Simulation summary

r2SCAN+rVV10 gives SnP₁₅ [P1̄] a compression modulus of 27 GPa.
r2SCAN+rVV10 predicts that C₃₂H₂₈Cl₂CuN₄ [P1̄] has an energy above hull (E_hull) of 186 meV/atom, an energy of cohesion of 5.10 eV/atom and a crystallographic density D_x of 1.56 g cm⁻³.
r2SCAN+rVV10 predicts that C₂₆H₃₂N₁₀NiS₂ [P1̄] has a magnitude of C_Q(S) of 35.7 MHz and a max. NQR freq. (S) of 17.9 MHz.
r²SCAN gives LaNiGaN [P4/nmm] an interband ε_2 at 3 eV of 9.5 and an interband ε_2 at 5 eV of 6.7.
r2SCAN+U predicts that Ba3CrTa2O9 [C2/m] has a m*_DOS (electrons) of 1.8 m_e, an effective density of states in the conduction band at 300 K of 6e+19 cm^-3, a ΔE to next CB (same spin) of 0.06 eV, an effective mass of holes of 32 m_e, a valence-band density-of-states effective mass of 16 m_e and a valence band effective density of states N_v at 300 K of 1.5e+21 cm^-3.
r²SCAN gives Ti2IrPd [Fm-3m] a plasma energy of 4.73 eV, a Fermi velocity v_F (rms) of 3.89 ×10⁵ m/s and a λ × ρ_0 of 8.84 ×10⁻¹⁶ Ω m².
r2SCAN shifted to the HSE06 gap predicts that CsTm2Cu3Se5 [Cmcm] has a n (E ∥ a, λ = 589 nm) of 2.94, a refractive index at 589 nm for light polarized along b of 2.95 and a refractive index at 589 nm for light polarized along c of 3.13.
HSE06 predicts that C₇H₇BrO₂ [P2₁] has a calculated energy gap of 5.78 eV.
r²SCAN gives BaLuHO2 [P3221] a ΔE_f of -2.69 eV/atom.
r²SCAN gives Cs₂PdHg₂H₄ [I4/mmm] a ΔE_f of -0.24 eV/atom.
HSE06 gives Fe3(O2)4(PO4)2 [C2/m] a calculated energy gap of 0.00 eV.
r²SCAN predicts that YHf₂Ga₄ [I4/mmm] has a ΔE_f of -0.56 eV/atom.
r²SCAN predicts that ScMn₆Sn₂Ge₄ [P6/mmm] has a calculated energy gap including spin-orbit interaction of 0.00 eV.
r²SCAN gives Sc₃PdGa₂AlGe₂ [Amm2] a magnitude of C_Q(Ga) of 23.0 MHz, a max. NQR freq. (Ga) of 12.0 MHz, a V_zz(Al) of -2.06 ×10²¹ V/m², a η_Q(Al) of 0.29, a magnitude of C_Q(Al) of 7.30 MHz and a max. NQR freq. (Al) of 2.16 MHz.
r2SCAN+rVV10 gives Na2SbAsTe4 [P2/m] an energy offset between the first and second valence bands of 0.49 eV.
r²SCAN gives Sc₈RhZn₂ [C2/m] a cell volume per atom of 21.0 Å³ per atom.